| Compound | Symmetry | Method | Result |
|---|---|---|---|
| Fe3TiSn2(PO4)6 | R3 | r2SCAN+U | volume 12.9 Å³ per atom |
| NbMn2Pt9 | P4/mmm | r2SCAN+SOC | magnetic anisotropy constant -1.68 MJ/m³; magnetic anisotropy energy -0.96 meV per magnetic atom; spin magnetisation 0.64 T |
| Zr2Ni4GaSb | P-3m1 | r2SCAN meta-GGA | mean interband ε2 from 800 to 2500 nm 22 |
| Na3AlCr2Se6 | C2/m | r2SCAN meta-GGA | mean Bader charge (Na) 0.85 e; mean Bader charge (Al) 2.23 e; mean Bader charge (Cr) 1.30 e; mean Bader charge (Se) -1.23 e |
| KTl2BiCl6 | R3 | r2SCAN+rVV10 | electron mass (in the ab plane) 1.6 m_e; electron mass (along c) 1.0 m_e |
| Ti2CoGa2 | I41/amd | r2SCAN meta-GGA | resistivity times mean free path along worst axis 40.5 ×10⁻¹⁶ Ω m²; spin polarisation of current 20 % |
| C24H26N4O4 | P-1 | r2SCAN+rVV10 | nearest neighbours (C–H) 1.08 Å; nearest neighbours (C–N) 1.30 Å; nearest neighbours (C–O) 1.35 Å; nearest neighbours (C–C) 1.38 Å |
| BaCu(PO4)F | P212121 | r2SCAN meta-GGA | other spins edge below the valence band top 0.47 eV; other spins edge above the conduction band bottom 3.46 eV |
| CsLaTeCl2 | Cmcm | r2SCAN+rVV10 | field gradient Vzz (Cs) 4.97 ×10²¹ V/m²; field gradient's asymmetry (Cs) 0.97; quadrupole coupling size (Cs) 0.412 MHz; highest NQR line (Cs) 0.079 MHz; field gradient Vzz (La) -14.8 ×10²¹ V/m²; field gradient's asymmetry (La) 0.00 |
| Y4Sb2PS | P2/m | r2SCAN+rVV10 | unscreened plasma energy of free electrons 3.62 eV; least unscreened plasma energy over polarisations 3.49 eV; lowest plasmon 0.92 eV; width of clear window above plasmon 0.00 eV; sunlight absorbed by an opaque piece 63 %; daylight through a 10 nm film 45 % |
| Tl2AgMnCl6 | I4/m | r2SCAN+U+rVV10 | resistivity times mean free path along worst axis 86.5 ×10⁻¹⁶ Ω m²; spin polarisation of current 100 % |
| Ti6Ta2Mo | P-3 | r2SCAN meta-GGA | mean Bader charge (Ti) 0.83 e; mean Bader charge (Ta) -1.64 e; mean Bader charge (Mo) -1.69 e |